Simulation summary

| Compound | Symmetry | System | Theory | Average distance between the defect S atom and 2 neighboring Zr atoms [Å] | Total spin magnetic moment [μB] |
|---|---|---|---|---|---|
| monoclinic ZrO2 | P21/c | S on O's site, charge 0, at a 3-fold site of O, C1 symmetry | r2SCAN | 2.403 | 0 |